compound, space group, case, method, remark, result
diamond cubic Si, Fd-3m, "Ge on Si's site next to interstitial Cl, charge +1, atom: Si with 1 Cl at 2.14 Å, 2 Si at 2.30 to 2.37 Å and 1 Ge at 2.37 Å, 2.1 Å from the defect", r²SCAN ΔSCF, such values missed their lab check; one k-point can split like atoms by about 0.3 eV; the frozen core may make Si's shifts 10 to 20% too large, Si 2p core-level shift relative to the perfect crystal 1.05 eV; initial-state contribution to the Si 2p core-level shift relative to the perfect crystal 1.08 eV; screening contribution to the Si 2p binding-energy shift with respect to the pristine crystal -0.03 eV
Si(110) with an overlayer of SiO2 (model 2), -, Si atom (bonded to 4 O at 1.61 to 1.65 Å; 4.7 Å from the defect's centre; 4.1 Å into the amorphous SiO2 from the interface) at a Si dangling bond (backed by three O) (charge 0; spin moment 1 μB; 3.5 Å into the amorphous SiO2 from the interface) in a stack, PBEsol ΔSCF on HSE06 geometries, atoms' shifts narrowly missed their lab check; one small model of the interface; the mean of any spin-split line; the frozen core made Si's shifts 12% too large in test molecules, ΔE_B(Si 2p) relative to the same atom in the defect-free system 0.00 eV
nitrided SiO2 on the (11-20) face of 4H-SiC, -, "Si atom (bonded to 1 O at 1.62 Å, 1 N at 1.75 Å and 2 C at 1.87 Å; 0.7 Å into the 4H-SiC from the interface) in a stack", HSE06 ΔSCF, atoms' shifts narrowly missed their lab check; one small model of the interface; the frozen core made Si's shifts 12% too large in test molecules, Si 2p core-level shift with respect to the mean binding energy in the 4H-SiC interior 0.93 eV
sinoite (disilicon dinitride oxide), -, "complex formed by carbon substituting for nitrogen and an oxygen-site vacancy, charge +1, atom: Si with 1 C at 1.67 Å and 2 N at 1.68 Å, 1.7 Å from the defect", PBEsol ΔSCF on r²SCAN geometries, such values missed their lab check; the frozen core may make Si's shifts 10 to 20% too large, Si 2p core-level shift relative to the perfect crystal -0.38 eV